Computed values

formula; functional; remark; result
Ta2C(0001) (anti-CdI2 type) covered by Ir(111); r2SCAN+rVV10; -; spacing 2.25 Å
Pnma SrZrO3(010) on C2/m Al2O3(100); r2SCAN+rVV10 with HSE06 band edges; -; "valence offset (film less substrate) -0.13 eV; conduction offset (film less substrate) -1.47 eV"
In0.625Ga0.375As0.9375P0.0625/InAs0.375P0.625 on InP(001); HSE06 with spin–orbit coupling; -; "electron barrier from the first layer into the second 0.172 eV; hole barrier from the first layer into the second 0.189 eV; calculated first layer's gap 0.595 eV; calculated second layer's gap 0.956 eV"
largely disordered HfRu on amorphous ZrO2; r²SCAN; "a learned potential made the glass; this method failed its lab check"; effective work function 3.652 eV
R-3m Bi2Se3(0001) on P212121 BaGeO3(001); r2SCAN+rVV10; -; "work of separation 0.28 J/m²; shortest distance across 2.95 Å; interface dipole 0.40 eV"
ZnPS3 on In2Se3-oct; r2SCAN+rVV10 with HSE06 band edges; -; electron barrier from the lower sheet into the upper 2.033 eV
Fd-3m Ge(110) on Pbam PbZrO3(001); r2SCAN+rVV10 with HSE06 band edges; -; "valence offset (film less substrate) 2.65 eV; conduction offset (film less substrate) -0.21 eV"
Im-3m W(110) on Cmcm La3TaO7(001); r2SCAN+rVV10 with HSE06 band edges; this method failed a lab check: a barrier's change between two metals on one substrate; "electron barrier 1.57 eV; hole barrier 3.35 eV"
NbCr2/β-Ga2O3(-201) Schottky contact; r²SCAN; -; interface energy -0.76 J/m²
monoclinic ZnWO4(110) with a fcc Cu(100) overlayer; r2SCAN+rVV10; -; "shortest distance across 1.94 Å; interface dipole -1.35 eV"
crystalline Ti3V/amorphous HfO2 gate stack, with 2 O/nm² at the interface; r²SCAN; a learned potential made the glass; "work function of the parted electrode 4.185 eV; unrelaxed work of separation 4.555 J/m²"
Ti5Si3 on Si(001), with segregated As; r2SCAN with HSE06 band edges; this method failed its lab check; "electron barrier 0.22 eV; hole barrier 0.89 eV"
P21/m MoTe2(001) on I4/mmm Na2HgO2(001); r2SCAN+rVV10 with HSE06 band edges; this method failed a lab check: a barrier's change between two metals on one substrate; "electron barrier 1.99 eV; hole barrier 0.80 eV"
Cmc21 ZrGeTe4(010) on P-43m Cu3NbSe4(110); r2SCAN+rVV10 with HSE06 band edges; -; "valence offset (film less substrate) 0.43 eV; conduction offset (film less substrate) -1.08 eV"
rhombohedral TlSbTe2(0001) on cubic GaAs(111)B; r2SCAN+rVV10 with HSE06 band edges; -; valence offset (film less substrate) -0.29 eV
Pm-3m TiIr3(111) on P-31m PbSb2O6(11-20); r2SCAN+rVV10 with HSE06 band edges; this method failed a lab check: a barrier's change between two metals on one substrate; "electron barrier 0.90 eV; hole barrier 2.32 eV"